1. AuI (P42/ncm, No. 138): r²SCAN+rVV10 net magnetic moment 0.00 μB/atom
2. Sc3SbSe2 (C2/c, No. 15): r2SCAN net magnetic moment 0.00 μB/atom